Calculated properties

Crystal & System & Functional & Remark & Smallest bond length d(Ru–Ru) [angstrom] & Maximum bond distance r$_{max}$(Ru–Ru) [angstrom] & Surface–adsorbate Ru–W bond length [angstrom] \\
\hline
adsorbate-free Ru (0001) facet & surface Ru atom (bonded to 9 Ru, and to W of the adsorbate; 0.1 Å above the adsorbate-free surface's top heavy atom) beside reacted WCl6 (split into Cl4W (on Ru) and 2 × Cl (on Ru)), adsorbed at a surface density of 0.99 × 10¹⁴ per cm² & r²SCAN+rVV10 & other products may be lower & 2.64 & 2.81 & 2.32 \\